Simulation summary

Q: What does TASK give for H_i near Al<sub>2</sub>O<sub>3</sub>/In-terminated InP(001) (1.7 Å into the InP from interface 2, the lower cation-terminated (001) face of InP against Al2O3, bonded to 1 P at charge +1, bonded to 1 P at charge -1) (remark: one site in one model; shallow levels aren't counted; its depth differs with its charge)?
A: The stable charge with the Fermi level at the VBM of InP is 1 e and the stable charge with the Fermi level at the CBM of InP is -1 e.